Calculated properties

[DFT (PBEsol)] TaCuSrS₄ [#11], Mg incorporated on the Cu sublattice, substitution level 1/4 (remark: doubtful: it relaxed to a cell whose proportions differ from the given one's by over 8%): substitutional energy = -0.33 eV
[PET-OMat-S (machine-learned potential)] Zr₄SiC₂ [#63], B incorporated on the C sublattice, substitution level 1/8: substitutional energy = 0.93 eV
[r2SCAN meta-GGA] Co3B2O6 [Pnnm], Cu substituting for Co (site 1 of 2), 1 in 12 (remark: not the ground state): substitutional energy = 0.80 eV
[PET-OMAD-S (machine-learned potential)] InSc₃S [#166], Zn incorporated on the In sublattice, substitution level 1/7: substitutional energy = 1.12 eV
[r²SCAN+SOC] HfGe₂ [#15], Zr incorporated on the Hf sublattice, substitution level 1/10 (remark: doubtful: it includes the strain energy of another functional's geometry): substitutional energy = -0.46 eV
[r²SCAN+rVV10] fluorite CaF₂, Ta incorporated on the Ca sublattice, substitution level 1/8: substitutional energy = 8.80 eV
[r²SCAN+SOC] PdRh₃ [#123], Ir incorporated on the Rh sublattice (next to 12 Rh), substitution level 1/24 (remark: doubtful: it includes the strain energy of another functional's geometry): substitutional energy = -0.21 eV
[PBEsol+D3(BJ)] BeCd3Se4 [P-43m], Tl substituting for Cd, 1 in 12 (remark: doubtful: it includes the strain energy of another functional's geometry): substitutional energy = 1.37 eV
[DFT (PBEsol)] SrHf3As4 [P63/mmc], Sc substituting for Hf (site 2 of 2), 1 in 18: substitutional energy = -0.82 eV
[PET-MAD-S 1.6 (machine-learned potential)] In5AlP3As3 [P1], Si substituting for P (site 3 of 3), 1 in 6: substitutional energy = 1.80 eV
[r2SCAN meta-GGA] NiBa₃O₄ [#167], F incorporated on the O sublattice (next to 6 Ba), substitution level 1/16: substitutional energy = -1.62 eV
[DFT (PBEsol)] ZnAuPd₂ [#123], Hg incorporated on the Au sublattice, substitution level 1/8: substitutional energy = -0.38 eV
[DFT (PBEsol)] BiCu₄Mg [#216], Sn incorporated on the Bi sublattice, substitution level 1/4 (remark: doubtful): substitutional energy = -0.71 eV
[HSE06 hybrid DFT] FeLa₂LiO₆ [#148], Pt incorporated on the Li sublattice, substitution level 1/4 (remark: not the ground state): substitutional energy = 0.64 eV
[HSE06 hybrid DFT] wurtz-stannite CdCu₂SiS₄, Ge incorporated on the Cd sublattice, substitution level 1/4 (remark: doubtful: it includes the strain energy of another functional's geometry): substitutional energy = 1.81 eV
[DFT (PBEsol)] Ag2Cu [P3m1], Cd substituting for Ag (site 3 of 6), 1 in 24: substitutional energy = -0.23 eV
[PET-MAD-S 1.6 (machine-learned potential)] Mg2Ir5GaB2 [P4/mbm], In substituting for Ga, 1 in 4: substitutional energy = 1.28 eV
[DFT (PBEsol)] MgAg2InF7 [Imma], Hg substituting for In, 1 in 4: substitutional energy = 4.41 eV
[r²SCAN+D4] ZnBaP₂O₇ [#2], Rb incorporated on the Ba sublattice, substitution level 1/4 (remark: doubtful: it includes the strain energy of another functional's geometry): substitutional energy = 5.87 eV
[DFT (PBEsol)] Ti₈CN₄ [#115], Nb incorporated on the Ti sublattice (site 4 of 4), substitution level 1/16: substitutional energy = 0.68 eV
[r2SCAN meta-GGA] CoB [I41/amd], Ni substituting for Co, 1 in 16 (remark: doubtful: it includes the strain energy of another functional's geometry): substitutional energy = -0.19 eV
[DFT (PBEsol)] L12 Pt₃Cr, Zn incorporated on the Pt sublattice, substitution level 1/24: substitutional energy = -0.46 eV
[N12] Al₄GaIr [#70], Ru incorporated on the Ir sublattice, substitution level 1/4: substitutional energy = 1.15 eV
[r²SCAN+D3(BJ)] elpasolite TiNaRb₂F₆, O incorporated on the F sublattice, substitution level 1/24 (remark: doubtful: the cells may differ in a second way, such as a distortion that only some of them made, so their differences needn't come from the stated change): substitutional energy = -0.72 eV